Calculated properties

DFT-LDA gives a (10-11)-oriented Co4Cu surface [R-3m] (t_film = 8.5 Å) a magnetization M of 1.31 μB per atom. r2SCAN meta-GGA predicts that BaCuCrS3 [P21/m] has a magnetization M of 0.50 μB per atom. TASK predicts that the (110) surface of MnAuCuAl [F-43m] (8.6 Å film) has a magnetization M of 1.11 μB per atom. MS-B86bl gives ZrTiNb2I12 [C2/m] a magnetization M of 0.05 μB per atom. r2SCAN meta-GGA gives the (110) surface of Mn2AgAl3 [P4/mmm] (7.8 Å film) a magnetization M of 1.08 μB per atom. GGA-PBEsol predicts that a (11-20)-oriented TiIr2RhAl4 surface [R-3m] (t_film = 8.5 Å) (remark: not the ground state) has a magnetization M of 0.00 μB per atom. HISS gives a (100)-oriented Mg4MnSTe4 surface [I-4] (t_film = 19.7 Å) a magnetization M of 0.50 μB per atom. BEEF-vdW gives NiFe2Se4 [C2/m] a magnetization M of 0.59 μB per atom. r2SCAN meta-GGA gives a (110) thin film of EuIn4 (~9 Å thick) a magnetization M of 1.46 μB per atom. N12 predicts that Hf2MnAu9 [P4/mmm] has a magnetization M of 0.35 μB per atom. HSE06 hybrid DFT gives MnPdO4 [C2/m] (remark: not the ground state) a magnetization M of 0.50 μB per atom. r²SCAN+rVV10 predicts that a (110)-oriented FeCu8 surface [I4/mmm] (t_film = 10.7 Å) (remark: not the ground state) has a magnetization M of 0.35 μB per atom.